Within GGA-PBEsol, a H_P center in zinc-blende AlP (F-43m) (charge +2, H relaxed off the site) is found to have an on-site force constant of H (softest direction) of 1.5 eV/Å², an on-site force constant of H (intermediate direction) of 1.9 eV/Å² and an on-site force constant of H (stiffest direction) of 2.9 eV/Å².